The (11-20) surface of PdS (P63/mmc) (9.0 Å film) was studied in DFT-LDA, where its E_vac − E_F equals 5.33 eV.

the SrMgHfPt2(100) surface (I-4m2) (8.7 Å film) was studied in r2SCAN+SOC (remark: doubtful: it includes the strain energy of another functional's geometry), where its E_surf equals 1.24 J m-2.

Hf substituting for Ti (site 1 of 7) in Ti13Nb3 (Amm2) (1 in 26) was studied in r2SCAN meta-GGA, where its lattice constant a equals 6.567 angstrom, its unit cell dimension b equals 8.909 angstrom, its cell length c equals 9.625 angstrom, its average nearest-neighbor distance at the 10-coordinate dopant site equals 2.933 angstrom and its lattice volume change on a per-atom basis equals 0.971 %.

Within r2SCAN meta-GGA, the MgScZn3(001) surface (Cmcm) (4.3 Å film) is found to have an E_surf of 1.29 J m-2.

A neutral Sn interstitial in Pb3SnS4 (Pm) (32-atom cell) was studied in optB88-vdW, where its calculated largest eigenvalue gap in the neighborhood of the Fermi level equals 0.318 eV and its calculated ε(lowest unoccupied) − ε(highest occupied) equals 0.000 eV.

Within r2SCAN meta-GGA, the AuBi2Te(11-20) surface (R-3m) (8.3 Å film) is found to have an E_surf of 0.46 J m-2.

Within r2SCAN meta-GGA, the (100) surface of InBi3Te4 (I4/mmm) (12.8 Å film) is found to have a mean nearest-neighbour (NN) spacing of 3.098 angstrom, a film thickness (nucleus to nucleus) of 10.12 angstrom and a minimum distance between any two atoms of 3.050 angstrom.

Within DFT (PBEsol), a neutral Ga-on-Zn antisite in ScZnGa5 (P4/mmm) (28-atom cell) is found to have an average DOS within approximately ±0.4 eV of the Fermi level of 0.366 states/eV per atom.

Within B3PW91, Cd3ZnSTe3 (Amm2) is found to have a calculated band gap E_g of 1.19 eV.

the K2Na2ThO4(001) surface (C2/m) (21.3 Å film) was studied in r2SCAN+D3(BJ)-ATM, where its calculated band gap E_g equals 2.09 eV.

Br substituting for C in tetragonal YC2 (I4/mmm) (1 in 16) was studied in r2SCAN-L, where its average DOS within approximately ±0.4 eV of the Fermi level equals 0.260 states/eV per atom.

N substituting for O (4-fold site) in La2ScPdO6 (C2/m) (1 in 18) was studied in PBEsol+DMFT, where its highest long-lived on-site d-electron moment in the paramagnetic (PM) phase equals 0.721 Bohr magnetons and its largest instantaneous d-shell magnetic moment equals 1.173 Bohr magnetons.